Simulation summary

## L10 PdZn (space group P4/mmm)
r2SCAN results
remark: doubtful; without LO-TO splitting
highest-frequency Γ mode without LO–TO splitting: 204 cm⁻¹

## Al1 In1 P2 (space group P-4m2, no. 115), -1% uniaxial strain along [001]
GFN1-xTB (tight binding) results
atomic volume: 24 Å³/atom